With r2SCAN, we obtain for Bi substituting for In (site 2 of 2) in InSb-IV [Cmcm] (1 in 12) (remark: doubtful: this method may have relaxed the cell to another structure than the given one) a substitution energy E_sub of 0.49 eV.

Calculations on a neutral indium-site vacancy (V_In) in SrAu4ZnIn [I-4m2] (28 atoms per supercell, pure elements as reference) with PBEsol yield a formation energy E_f of 1.20 eV.

Calculations on CsRbZn2P2 [P-3m1] with LDA (remark: doubtful) yield a m_e* of 0.11 m_e.

Calculations on PbCd2ZnSe4 [Cm] with HSEsol yield a m_e* of 0.20 m_e.

Calculations on MgAl2S2Se2 [P1] with HSE06 yield a volume per atom of 23.9 Å³ per atom.

With HSE06, we obtain for the (001) surface of Zr2N2O [C2/m] (12.2 Å film) an electron affinity (EA) of 2.95 eV.

With PBEsol+DMFT, we obtain for lead on the cobalt site (Pb_Co) in CuCoGaO4 [Imma] (1 out of 4) (remark: not the ground state) a largest long-lived d-shell local moment in the paramagnetic state of 3.836 μB and a largest instantaneous d-electron local moment of 3.857 μB.

Calculations on the (101) surface of MoPt [P4/mmm] (6.8 Å film) with LDA (VWN) yield a DOS within ~0.2 eV of E_F of 1.144 states/eV per atom.

With HSE06, we obtain for Pb substituting for Mg in Mg2LaPd [Cmcm] (1 in 12) a DOS within ~0.4 eV of E_F of 0.439 states/eV per atom.

Calculations on antimony on the tantalum site (Sb_Ta) (site 2 of 2) in Ta2W3S8Se2 [P1] (1 out of 4) with r²SCAN+D3(BJ) yield a substitution energy E_sub of 5.30 eV.

With r²SCAN+rVV10, we obtain for BaRh2Sb [R-3m] a DOS within ~0.4 eV of E_F of 0.463 states/eV per atom.

With v2-sregTM, we obtain for a neutral manganese-site vacancy (V_Mn) (13-fold site) in Mn6BGe2 [P-62m] (27-atom supercell) a DOS within ~0.4 eV of E_F of 0.754 states/eV per atom, a spin polarization near E_F of -3.96 %, a total spin moment m_s of the cell of 48.3 μB and a largest atomic spin magnetic moment of 3.098 μB.

With HSE06, we obtain for tellurium on the sulfur site (Te_S) (site 6 of 6) in Cd4Hg3S6Se [P1] (1 out of 12) (remark: doubtful: it includes the strain energy of another functional's geometry) a substitution energy E_sub of 0.30 eV.

Calculations on a sheet of Ni2SeS3 [P-3m1] (2 layers) with rVV10 yield a vacuum work function of 5.47 eV.

With r²SCAN+D3(BJ), we obtain for HfTaS2Se2 [Cm] a lattice constant a of 13.58 Å, a cell length b of 3.536 Å, a lattice parameter c of 6.159 Å, a crystal density of 7.309 g/cm3, a nearest-neighbor distance averaged over all atoms of 2.525 Å and an interaxial angle β in the conventional cell of 116.7 deg.

Calculations on the (11-20) surface of MgLaNi2Ga2 [P-3m1] (4.2 Å slab) with HSE06 yield a calculated band gap of 0.00 eV.

With HSE06, we obtain for fluorine on the sulfur site (F_S) (next to 2 Hf and 1 Zr) in a sheet of HfZrS2Se2 (1 out of 12) a calculated energy separation between the highest filled and lowest empty states of 0.000 eV.

Calculations on a (100)-oriented slab of In2Te (about 9 Å thick, with silver in place of the outermost indium) with HSEsol yield a DOS within ~0.2 eV of E_F of 0.312 states/eV per atom.

With HISS, we obtain for the (101) surface of Ti5WCo4 [P4/mmm] (11.8 Å slab) a DOS within ~0.2 eV of E_F of 0.524 states/eV per atom.

With PBEsol, we obtain for the (10-10) surface of CsVMo2O8 [P-3m1] (9.8 Å slab) a total magnetic moment per atom of 0.17 μB per atom.

Calculations on InGaAl2S6 [R3] with SCAN yield a hole conductivity effective mass (directional harmonic mean) of 0.661 m_e.

With PBEsol, we obtain for Li3Ba2TaN4 [C2/c] a m_e* of 0.97 m_e.

Calculations on HgTeSe2 [C2/m] with evGW0@r²SCAN yield a calculated band gap of 1.07 eV.

Calculations on Hf4SiC2 [Cmcm] with vdW-DF3-opt2 yield a DOS within ~0.4 eV of E_F of 0.411 states/eV per atom.